Calculations on trigonal Co3Ru4Cu5 (space group P3m1) with DFT-PBEsol yield a K0 of 223 GPa.